antimony trisulfide(001) surface (#12), terminated by S over Sb, from the bulk band edges by r²SCAN+rVV10 → ionization potential 5.90 eV
Sr2CuMnO3S (P4/nmm), dilute Ti solute by r2SCAN (remark: it replaces Mn) → heat of solution at saturation 0.10 eV, change of volume 5.0 Å³ per solute atom
aragonite (calcium carbonate), sulfur at the oxygen position (S_O), 4c site (0.1, 0.25, 0.58) by r²SCAN with HSE06 band edges (remark: further charges may be stable) → emission width at 300 K (electron capture at charge +1) 0.72 eV
α-alumina (#167), copper-calcium pair (Cu_i–Ca_Al) by r2SCAN (remark: Ca_Al–Cu_i(+3) may not be converged) → transition level above valence band (+3/+2) -0.37 eV